According to PBEsol, a neutral N vacancy (site 2 of 2) in Zr8Ga4CN3 in P-3m1 (48-atom cell, from the pure elements) has a formation energy of 4.83 eV.
At the MS-PBEl level, a neutral Y_Mg center (site 1 of 3) in CaMg5Y4 in P4/mmm (40-atom supercell, referenced to the pure elements) (remark: doubtful: it includes the strain energy of another functional's geometry) shows a formation energy of 1.03 eV.
According to BLYP, a neutral Au_Zr center (11-fold site) in Zr6AuBi2 in P31m (27-atom supercell, referenced to the pure elements) (remark: doubtful: it includes the strain energy of another functional's geometry) has a formation energy of 0.87 eV.
At the r2SCAN level, a neutral Zn-on-Ga antisite (site 2 of 2) in Mg5ZnGa4 in P4/mmm (40-atom cell, from the pure elements) shows a formation energy of 0.07 eV.
At the LDA level, a neutral Va_O center (site 1 of 8) in ordered Mg0.25Zn0.75WO4 in P2 (24-atom supercell, referenced to the pure elements) (remark: doubtful: it includes the strain energy of another functional's geometry) shows a formation energy of 6.94 eV.
At the PBEsol level, a neutral Va_Ga center (4-fold site) in ordered CaIn0.5Ga1.5Al2 in P-4m2 (40-atom supercell, referenced to the pure elements) shows a formation energy of 0.68 eV.
According to HSE06, a neutral In_Cu center in Cu4InSb in F-43m (24-atom supercell, referenced to the pure elements) (remark: doubtful: it includes the strain energy of another functional's geometry) has a formation energy of 0.73 eV.
At the PBEsol level, a neutral Va_As center (site 3 of 7) in InGa4Al2As7 in R3m (42-atom supercell, referenced to the pure elements) shows a formation energy of 3.81 eV.